Q: What does r2SCAN+rVV10 give for Pb6LaO7Br [Cmcm]?
A: The electron mass within layers is 0.35 m_e, the electron density of states mass is 0.37 m_e, the effective density of conduction states at 300 K is 5.7e+18 per cm³, the distance to the next conduction band is 0.27 eV, the hole mass is 1.5 m_e and the hole mass within layers is 1.0 m_e.

Q: What does r2SCAN give for TiMn2AlC2 (titanium manganese aluminum carbide) [P63/mmc]?
A: The reflectance (450 nm) is 48 %, the reflectance (550 nm) is 54 %, the reflectance (633 nm) is 53 % and the reflectance (650 nm) is 52 %.

Q: What does r2SCAN give for YMgZn11 intermetallic [C2/m]?
A: The states at the Fermi level is 0.19 per eV per atom.

Task: estimate the r2SCAN result for scandium (Sc) [R-3m].
Answer: net magnetic moment 0.00 μB/atom

Task: estimate the r2SCAN result for Sc2MnAl [P4/mmm].
Answer: log moment slope with log volume 0.59 and hydrostatic bulk modulus 72.2 GPa

Q: What does r2SCAN give for Y2NiSi3 [Fmmm]?
A: The mean Bader basin volume (Y) is 15.3 Å³, the mean Bader basin volume (Ni) is 18.0 Å³ and the mean Bader basin volume (Si) is 20.7 Å³.

Task: estimate the r2SCAN+U result for CaV2(P2O7)2 [P-1].
Answer: net magnetic moment 0.19 μB/atom

Q: What does r2SCAN + spin-orbit coupling give for Y3InTe6 (yttrium indium telluride) [Cmc21]?
A: The valence spin splitting is 0.00 meV, the valence spin splitting coefficient α is 0.07 eV Å and the conduction spin splitting is 0.00 meV.

Task: estimate the r2SCAN+rVV10 result for CsTl2InCl6 (cesium thallium indium chloride) [R-3].
Answer: electron density of states mass 6.1 m_e, effective density of conduction states at 300 K 3.8e+20 per cm³, distance to the next conduction band 0.47 eV, hole mass 2.0 m_e, hole density of states mass 2.0 m_e and effective density of valence states at 300 K 6.9e+19 per cm³

Task: estimate the r2SCAN result for manganese aluminum germanide (MnAlGe) [Cm].
Answer: absorption of a small sphere in water (400 to 700 nm) 9.0 μm²/μm³ and absorption of a small sphere in water (700 to 1350 nm) 3.5 μm²/μm³

Q: What does r2SCAN give for La2NiRhSi4 (lanthanum nickel rhodium silicide) [Amm2]?
A: The magnetisation is 0.072 T and the spin polarisation at Fermi level is -1 %.

Q: What does HSE06 give for K2CrRh2S6 (potassium chromium rhodium sulfide) [C2/m]?
A: The calculated band gap is 0.00 eV.